crystal; system; method; remark; isotropic hyperfine parameter a for ²⁷Al [MHz]; axial part b of the aluminum-27 hyperfine interaction (A∥ = A_iso + 2b) [MHz]
α-aluminium oxide; iron in an interstitial position, charge -1, spin 1/2, about C1 symmetry, nucleus: Al with 6 O at 1.84 to 1.98 Å and 1 Fe at 2.26 Å, 2.26 Å from the atom with the most spin; PBEsol on HSE06 geometries; "this charge is never the stable one; the isotropic part lacks core polarization"; -22.5; 1.50